First-principles data

At the PBEsol+D3(BJ) level, ZnGaAlS4 (I-4) (+2.4% biaxial strain in (001), no Poisson relaxation) shows a hole effective mass m_h* harmonically averaged over directions of 0.599 m0.
At the HSE06+D3(BJ) level, C3H12AlN (R3m) (remark: doubtful) shows a hole effective mass m_h* harmonically averaged over directions of 3.535 m0.
According to r2SCAN meta-GGA, Ba2Cu2Cd2Te5 (C2/m) has a hole effective mass m_h* harmonically averaged over directions of 0.321 m0, a G_H of 16.17 GPa, a VRH Young's modulus of 41.72 GPa, a Poisson's ratio (Voigt–Reuss–Hill average) of 0.290 and a longitudinal wave velocity of the polycrystalline aggregate of 3.017 km/s.
According to MGGAC, LuInSe2 (R3m) has a hole effective mass m_h* harmonically averaged over directions of 0.270 m0.
According to r2SCAN meta-GGA, Ag4Cd2SnGeS8 (Pm) (at 4.5 GPa) has a hole effective mass m_h* harmonically averaged over directions of 0.485 m0.
At the DFT (PBEsol) level, KAg3ZrSe2S2 (Cmm2) (+3% biaxial strain in (001), no Poisson relaxation) shows a hole effective mass m_h* harmonically averaged over directions of 0.747 m0, an energy difference ΔE with respect to the unstrained lattice of 10.97 meV per atom and a direction-averaged in-plane stress σ_ip (positive for tension) of 2.166 GPa.
At the MVS level, PdGeO3 (C2/m) shows a hole effective mass m_h* harmonically averaged over directions of 2.973 m0 and a median energy of optical excitations of 6.167 eV.
At the DFT (PBEsol) level, GaAl3P2Sb2 (Amm2) (-3% axial strain in the [001] direction) shows a hole effective mass m_h* harmonically averaged over directions of 0.217 m0, an energy difference ΔE with respect to the unstrained lattice of 4.525 meV per atom and a tension-positive uniaxial stress of -1.908 GPa.
At the r²SCAN+D3(BJ) level, C10H10F6IN2P (C2/m) (remark: doubtful) shows a hole effective mass m_h* harmonically averaged over directions of 1.663 m0.
At the r2SCAN meta-GGA level, Lu3CuSiSe7 (P63) shows a hole effective mass m_h* harmonically averaged over directions of 0.675 m0.
According to r2SCAN meta-GGA, Sc4GaN5 (I-4m2) has a hole effective mass m_h* harmonically averaged over directions of 1.440 m0, a G_H of 51.06 GPa, a VRH Young's modulus of 137.9 GPa, a stiffness matrix element C11 of 252.5 GPa and a stiffness matrix element C12 of 75.64 GPa.
At the EV93 level, BaCdTiSe4 (P21/m) (+2% biaxial strain in (100), no Poisson relaxation) shows a hole effective mass m_h* harmonically averaged over directions of 1.278 m0.
At the TASK level, NaAgC2 (P42/mmc) shows a hole effective mass m_h* harmonically averaged over directions of 1.172 m0.
At the r2SCAN meta-GGA level, Ba3In2O6 (I4/mmm) (+1.5% [100] uniaxial strain, lateral dimensions fixed) shows a hole effective mass m_h* harmonically averaged over directions of 0.936 m0, an energy difference ΔE with respect to the unstrained lattice of 1.467 meV per atom and a tension-positive uniaxial stress of 2.148 GPa.
At the DFT (PBEsol) level, Ag3TlZrS4 (P-43m) ((001) plane strained biaxially by -1%) shows a hole effective mass m_h* harmonically averaged over directions of 0.739 m0, an energy difference ΔE with respect to the unstrained lattice of 1.270 meV per atom and a direction-averaged in-plane stress σ_ip (positive for tension) of -0.748 GPa.
At the HSE06+D3 level, monoclinic benzene (C6H6) (P21/c) (under 1.5 GPa) (remark: doubtful) shows a hole effective mass m_h* harmonically averaged over directions of 2.068 m0.
At the rev-vdW-DF2 level, SnGe5N8 (F-43m) (in the SnSi5N8 lattice) shows a hole effective mass m_h* harmonically averaged over directions of 0.924 m0.
According to DFT (PBEsol), Cs2Li2ZrSe4 (C222) has a hole effective mass m_h* harmonically averaged over directions of 0.986 m0, a G_H of 10.84 GPa, a VRH Young's modulus of 26.78 GPa, a Poisson's ratio (Voigt–Reuss–Hill average) of 0.235 and a longitudinal wave velocity of the polycrystalline aggregate of 2.763 km/s.
At the vdW-DF-C09 level, In2Ga2SSe3 (Pm) (-3.6% biaxial strain in the (001) plane, other dimensions held) shows a hole effective mass m_h* harmonically averaged over directions of 0.326 m0.
According to DFT (PBEsol), SrCu2O2 (I41/amd) ((001) plane strained biaxially by +1%) has a hole effective mass m_h* harmonically averaged over directions of 0.707 m0, an energy difference ΔE with respect to the unstrained lattice of 0.670 meV per atom and a direction-averaged in-plane stress σ_ip (positive for tension) of 0.932 GPa.
At the optB86b-vdW level, CdPbCl6 (R-3) (remark: doubtful) shows a hole effective mass m_h* harmonically averaged over directions of 2.251 m0.
According to rVV10, XeC2O4F2 (C2/m) (under 1.5 GPa) (remark: doubtful) has a hole effective mass m_h* harmonically averaged over directions of 3.465 m0.
At the r2SCAN meta-GGA level, GaScAl2N4 (I-4m2) shows a hole effective mass m_h* harmonically averaged over directions of 0.447 m0.
At the DFT-LDA level, Cu4CdHgBr8 (Amm2) shows a hole effective mass m_h* harmonically averaged over directions of 0.526 m0.